{"formula": "Cs₂ZnSi", "sg": "No. 63", "case": "(010) facet, 19.4 Å thick", "xc": "GGA-PBEsol", "surface formation energy [J/m^2]": 0.38}
{"formula": "YSc₂Sb₃", "sg": "No. 139", "case": "(100) facet, 6.3 Å thick", "xc": "r²SCAN", "surface formation energy [J/m^2]": 1.17}
{"formula": "Ba₂SeTe", "sg": "No. 123", "case": "(110) facet, 13.5 Å thick", "xc": "optB86b-vdW", "remark": "doubtful: it includes the strain energy of another functional's geometry", "surface formation energy [J/m^2]": 0.39}
{"formula": "hexagonal UPt₃", "case": "(0001) facet, 9.9 Å thick", "xc": "PBEsol+SOC", "remark": "doubtful", "surface formation energy [J/m^2]": 1.51}
{"formula": "Zr2Pt2Ga", "sg": "C2/c", "case": "(010) surface, 11.2 Å film", "xc": "PET-OMat-S (machine-learned potential)", "surface formation energy [J/m^2]": 1.54}
{"formula": "TaIr", "sg": "No. 123", "case": "(110) facet, 4.0 Å thick", "xc": "mBEEF", "remark": "doubtful: it includes the strain energy of another functional's geometry", "surface formation energy [J/m^2]": 3.02}
{"formula": "MgHfCuZn", "sg": "No. 216", "case": "(110) facet, 9.0 Å thick", "xc": "r²SCAN", "surface formation energy [J/m^2]": 1.59}
{"formula": "HfNb₅C₄", "sg": "No. 12", "case": "(100) facet, 6.6 Å thick", "xc": "HSE", "remark": "doubtful: it includes the strain energy of another functional's geometry", "surface formation energy [J/m^2]": 2.34}